DFT results

DD-PBE0 on HSE06 geometries run on sapphire (Al2O3), Na_Al center, charge 0, spin 1, about C1 symmetry, nucleus: Al with 6 O at 1.83 to 2.00 Å, 1.86 Å from the atom with the most spin, mean of 2 alike (remark: the isotropic part lacks core polarization) finished: isotropic component of the aluminum-27 hyperfine interaction = -8.63 MHz, ²⁷Al dipolar hyperfine coupling b (A_∥ = a_iso + 2b) = 0.51 MHz